Calculated properties

CuLaBaS3 [#62] (temp. 600 K) was studied in r2SCAN+rVV10, where its lattice thermal conductivity along the a axis within a single 100 nm grain equals 0.76 W/mK, its intragrain lattice thermal conductivity along b for a grain size of 100 nm equals 1.2 W/mK and its lattice thermal conductivity κ_L of an individual 100 nm crystallite along the c axis equals 0.64 W/mK.

Within r2SCAN, BaRuSbO6 [P312] (at 300 K) is found to have a lattice thermal conductivity along the a axis within a single 100 nm grain of 6.0 W/mK, an intragrain lattice thermal conductivity along b for a grain size of 100 nm of 6.0 W/mK and a lattice thermal conductivity κ_L of an individual 100 nm crystallite along the c axis of 2.4 W/mK.

Ti2Fr2O5 [#12] (temp. 300 K) was studied in r2SCAN+U, where its lattice thermal conductivity along the a axis within a single 100 nm grain equals 2.3 W/mK, its intragrain lattice thermal conductivity along b for a grain size of 100 nm equals 3.3 W/mK and its lattice thermal conductivity κ_L of an individual 100 nm crystallite along the c axis equals 1.0 W/mK.

FeSr3N3 [#176] (temp. 600 K) was studied in r2SCAN (remark: metallic, and in good metals electrons carry most of the heat; the lattice part leaves out scattering by electrons, so may be too high), where its lattice thermal conductivity along the a axis within a single 100 nm grain equals 1.4 W/mK, its intragrain lattice thermal conductivity along b for a grain size of 100 nm equals 1.4 W/mK and its lattice thermal conductivity κ_L of an individual 100 nm crystallite along the c axis equals 2.2 W/mK.